Computed values

monoclinic Al3GaIn2P3As3 in Cm, #8, (010) face, film thickness 6.1 Å | PBEsol+D3(BJ) (remark: doubtful: it includes the strain energy of another functional's geometry) | surface energy σ 1.08 J m⁻²